- SrAsH (R3m): PBEsol+D3 hole conductivity effective mass (directional harmonic mean) 0.219 m_0, modulus of rigidity (Hill average) 24.24 GPa, polycrystalline Young's modulus (Hill) 60.58 GPa, elastic modulus C11 73.47 GPa, elastic modulus C12 25.25 GPa
- KN₃ (P4/mmm): MS1 hole conductivity effective mass (directional harmonic mean) 2.150 m_0
- Ba₂Cu₂SSe₂ (C2/m): DFT (r2SCAN) (remark: doubtful) hole conductivity effective mass (directional harmonic mean) 0.694 m_0
- InSnO₃ (P3̄1m): SCAN hole conductivity effective mass (directional harmonic mean) 0.823 m_0
- GaAlSTeSe (P1): DFT (PBEsol) hole conductivity effective mass (directional harmonic mean) 0.431 m_0, modulus of rigidity (Hill average) 18.95 GPa, polycrystalline Young's modulus (Hill) 46.60 GPa, ω_max(Γ) of the simulation cell 458.5 1/cm, enthalpy of mixing ΔH_mix from the Cc end members GaAlSSe₂ and GaAlSTe₂ 7.954 meV/atom, Voigt-Reuss-Hill Poisson ratio ν_VRH 0.229
- Na3AsSe4 (I-43m): DFT (r2SCAN) hole conductivity effective mass (directional harmonic mean) 0.791 m_0
- Pb₅GeSe₆ (C2/m): DFT (r2SCAN) (remark: doubtful) hole conductivity effective mass (directional harmonic mean) 0.125 m_0
- BaGa₂SiN₄ (I4̄2m): DFT (r2SCAN) hole conductivity effective mass (directional harmonic mean) 0.875 m_0
- Mg2Ga2S3Te2 (P-3m1): r2SCAN+D3(BJ) hole conductivity effective mass (directional harmonic mean) 0.291 m_0
- InAl2PAs2 (I-4m2): MS2 hole conductivity effective mass (directional harmonic mean) 0.259 m_0
- Cs₄RbCuO₂Se (P4/mmm): DFT (r2SCAN) (remark: doubtful) hole conductivity effective mass (directional harmonic mean) 2.371 m_0
- Hg₃Al₃Sb₃SO₂ (Cm): DFT (r2SCAN) (remark: doubtful) hole conductivity effective mass (directional harmonic mean) 0.343 m_0
- Pb₃ZnSe₂Te₂ (R3m): DFT (r2SCAN) hole conductivity effective mass (directional harmonic mean) 0.695 m_0
- Al₆P₃As₂Sb (P4̄m2): DFT (PBEsol) hole conductivity effective mass (directional harmonic mean) 0.370 m_0, modulus of rigidity (Hill average) 39.88 GPa, polycrystalline Young's modulus (Hill) 101.7 GPa, elastic modulus C11 137.4 GPa, elastic modulus C12 32.05 GPa
- CsTaOBrF₃ (P1): DFT (PBEsol) (remark: doubtful) hole conductivity effective mass (directional harmonic mean) 7.492 m_0
- AgBiOSe (P4/nmm): optB86b-vdW hole conductivity effective mass (directional harmonic mean) 0.403 m_0